Computed values

- NbRh (P4/mmm, tetragonal), [100]–[001] shear strain: +3.6%: CHGNet 0.3.0 (machine-learned potential) lowest zone-center optical phonon frequency (negative if imaginary) 66.27 1/cm
- BeHgZn2S4 (R3m, rhombohedral): PBEsol formation energy per atom -0.67 eV per atom
- MoPd2Au2 (P-3m1, trigonal): LAK density of states within about 0.2 eV of the Fermi energy 0.728 states/eV per atom
- TiMo5RuAg (Pmm2): PET-MAD-S 1.6 (machine-learned potential) lowest zone-center optical phonon frequency (negative if imaginary) 94.64 1/cm
- ZrVI6 (P-31m, trigonal), pressure: 4 GPa: HSE06+D3(BJ) (remark: not the ground state) largest single-site spin moment (m_max) 2.525 μB
- ScAgS2 (P-3m1, trigonal): PBEsol (remark: doubtful) static dielectric constant κ 26.9
- In2AlGaS4 (Cm, monoclinic), +0.5% equibiaxial strain in (010): r2SCAN (remark: without LO-TO splitting) maximum zone-center phonon frequency (no LO-TO splitting) 462 1/cm
- BeZn2STe2 (P6_3mc, hexagonal): PBEsol lowest zone-center optical phonon frequency (negative if imaginary) 29.10 1/cm
- Cd3PbS4 (Pm-3m, cubic): MACE-MPA-0 (machine-learned potential) cell volume per atom 22.3 Å3/atom
- ZrAlN2 (I4_1/amd, tetragonal): HSE06 density of states within about 0.2 eV of the Fermi energy 0.190 states/eV per atom
- CdGeTeO6 (P312, trigonal): MS0 cell volume per atom 12.1 Å3/atom
- InZnF3 (Pm-3m): PET-MAD-S 1.6 (machine-learned potential) polycrystalline longitudinal elastic wave velocity v_l 4.698 km/s, polycrystalline shear wave velocity 2.270 km/s, θ_D from the mean sound velocity 315.5 K